Calculated properties

B2GP-PLYP-D3(BJ)//ωB97X-D3(BJ) run on gas-phase DEA reaction SnBr₄ + e⁻ → SnBr₃⁻ + Br (remark: not checked against measurements) finished: thermochemical threshold energy at 0 K = -1.11 eV
DD-RSH-CAM run on IGZO (ZnInGaO₄) (R3m), gadolinium replacing indium finished: lowest stable charge = 0.00 e
binary-encounter-Bethe (BEB) theory on Hartree-Fock orbitals with an ωB97M-V threshold run on gaseous BHFCl, name: chlorofluoroborane (remark: not checked against measurements) finished: electron-impact ionization rate coefficient (Maxwellian electrons, kT = 2 eV) = 5e-17 m³/s, electron-impact ionization rate coefficient (Maxwellian electrons, kT = 3 eV) = 5.9e-16 m³/s, electron-impact ionization rate coefficient (Maxwellian electrons, kT = 5 eV) = 5.1e-15 m³/s, electron-impact ionization rate coefficient (Maxwellian electrons, kT = 10 eV) = 3.3e-14 m³/s
rev-vdW-DF2 run on Zn(C2H5)F adsorbed on Mo(110) (remark: some starts fell apart, so it may be short-lived) finished: shortest bond from adsorbate Zn to surface Mo = 2.62 Å, shortest bond from adsorbate C to surface Mo = 2.41 Å, shortest bond from adsorbate H to surface Mo = 2.12 Å, shortest bond from adsorbate F to surface Mo = 2.03 Å, Zn-C bond length within the adsorbate = 2.27 Å, longest C-H bond length within the adsorbate = 1.14 Å
r2SCAN with semicore states run on amorphous indium gallium zinc oxide with an atomic ratio of In:Ga:Zn = 2:1:2, Zn atom (bonded to 5 O at 1.93 to 2.29 Å), quenched sample no. 4, free of defects (remark: such values missed their lab check; a learned potential made the glass) finished: quadrupole coupling C_Q of ⁶⁷Zn = 21.0 MHz
r2SCAN+rVV10 run on amorphous MoO3 with 4.1 OH per nm² (a model of molybdenum's native oxide), reaction O-H* + HfCl4 → O-HfCl3* + HCl at a full inhibitor layer of acetic acid (bound by AcOH + OH* → C2H3O2* + H2O; 4.1 per nm²), less one molecule per cell,, 1.46 nm² cell (remark: not checked against measurements; a structure isn't fully relaxed; from a constrained structure, not a true saddle; one patch of a glass that a learned potential made; the reference layer relaxed to a lower form; the true top may be higher) finished: transition-state energy (relative to the separated reactants) = -0.67 eV, activation barrier (from the adsorbed state) = 0.42 eV, shift of the transition-state energy by the inhibitor (inhibited less uninhibited surface, each at its best site) = 0.01 eV
r2SCAN ΔSCF run on α-gallium mononitride, complex formed by a nitrogen vacancy and boron replacing gallium, charge +1, atom: B with 3 N at 1.53 Å, part of the defect (remark: such values missed their lab check, which had only other elements) finished: core-level B 1s binding-energy shift (relative to B on Ga's site at charge 0) = 0.37 eV, initial-state part of the B 1s shift (relative to B on Ga's site at charge 0) = 0.34 eV, final-state (screening) part of the B 1s shift (relative to B on Ga's site at charge 0) = 0.03 eV
r2SCAN + Boltzmann transport run on fluorite AuAl2(110) with 7.8 O atoms per nm², deposited at random and annealed, configurational average (2 samples), supercell area A = 153 Å² (remark: this method missed its lab check on pure metals; the bare face reconstructs in this cell) finished: diffuseness 1 - p of electron scattering (share of drift momentum lost, 0 if specular) = 0.865, added resistivity times thickness per surface of a thick film (averaged over current directions) = 15.37 μΩ cm nm, added resistivity times thickness per surface of a thick film (current along [1-10]) = 15.57 μΩ cm nm, added resistivity times thickness per surface of a thick film (current along [001]) = 15.17 μΩ cm nm